Computed values

| crystal | space group | theory | theoretical lowest direct bandgap [eV] |
|---|---|---|---|
| CaCrO₂ | P2/c, No. 13 | DFT (PBE) | 1.57 |
| Sr₂BN₂(N₃) | C2/m, No. 12 | HSE06 hybrid DFT | 3.77 |